DFT results

| crystal | space group | method | hole conductivity effective mass (directional harmonic mean) [m0] |
|---|---|---|---|
| ordered MoS₀.₇₅Te₁.₂₅ | Cm | optB88-vdW | 1.853 |